DFT (PBEsol) gives the (001) surface of InBi [P4/nmm] (4.9 Å film) (remark: doubtful) a density of states within about 0.2 eV of the Fermi energy of 0.319 states/eV per atom.
DFT (r2SCAN) predicts that cubic Ru2P [Fm-3m, no. 225] has a density of states within about 0.2 eV of the Fermi energy of 1.233 states/eV per atom and an average Fermi velocity of 4.932 10⁵ m/s.
DFT (PBEsol) gives a (100)-oriented surface of monoclinic TiMoGeSi3 [C2, no. 5] (6.2 Å thick film) a density of states within about 0.2 eV of the Fermi energy of 0.685 states/eV per atom.
DFT (PBEsol) gives a (001) film of Pt (about 10 Å thick) a density of states within about 0.2 eV of the Fermi energy of 1.877 states/eV per atom.
vdW-DF gives L12 Fe3Pd [Pm-3m] a density of states within about 0.2 eV of the Fermi energy of 1.066 states/eV per atom, an average Fermi velocity of 2.923 10⁵ m/s, a spin polarization P close to the Fermi level of -75.23 % and a highest spin magnetic moment among all atomic sites of 2.694 Bohr magnetons.
revPBE predicts that the (001) surface of Nb4AlTe8 [F-43m] (16.9 Å film) has a density of states within about 0.2 eV of the Fermi energy of 0.458 states/eV per atom.
DFT (LDA) predicts that the (010) surface of TiVO4 [Cmmm] (13.2 Å film) has a density of states within about 0.2 eV of the Fermi energy of 0.424 states/eV per atom, a spin polarization P close to the Fermi level of 97.22 % and a highest spin magnetic moment among all atomic sites of 1.027 Bohr magnetons.
DFT (PBEsol) predicts that a slab cut parallel to the (110) plane of WGeSi (ca. 9 Å thick) has a density of states within about 0.2 eV of the Fermi energy of 0.621 states/eV per atom.
DFT (PBE) predicts that a (111) film of In (about 8 Å thick, with Nb for the outermost In) (remark: doubtful) has a density of states within about 0.2 eV of the Fermi energy of 1.422 states/eV per atom.
DFT (r2SCAN) predicts that a (010)-oriented surface of orthorhombic NbMnP [Pnma, no. 62] (3.6 Å thick film) has a density of states within about 0.2 eV of the Fermi energy of 0.650 states/eV per atom, a spin polarization P close to the Fermi level of -18.91 % and a highest spin magnetic moment among all atomic sites of 2.488 Bohr magnetons.
DFT (PBEsol) gives the (010) surface of TiMoPt2Ni2 [Cm] (8.2 Å film) a density of states within about 0.2 eV of the Fermi energy of 0.846 states/eV per atom.
DFT (r2SCAN) predicts that a (001)-oriented surface of tetragonal Hf2Ag [I4/mmm, no. 139] (17.7 Å thick film) has a density of states within about 0.2 eV of the Fermi energy of 0.993 states/eV per atom.
DFT (PBEsol) predicts that rammelsbergite (NiAs2) [Pnnm, no. 58] has a density of states within about 0.2 eV of the Fermi energy of 0.407 states/eV per atom.
DFT (PBEsol) gives MnP-type NiGe a density of states within about 0.2 eV of the Fermi energy of 0.303 states/eV per atom.
MS2 gives a (0001) film of Pb (about 12 Å thick) a density of states within about 0.2 eV of the Fermi energy of 0.512 states/eV per atom.
DFT (PBEsol) predicts that a (110)-oriented surface of B2 CoAl [Pm-3m, no. 221] (8.0 Å thick film) has a density of states within about 0.2 eV of the Fermi energy of 0.720 states/eV per atom.